* GeMg₂O₆Si [C2/m]: r²SCAN+D3(BJ)-ATM (remark: doubtful: it includes the strain energy of another functional's geometry) formation energy -2.56 eV/atom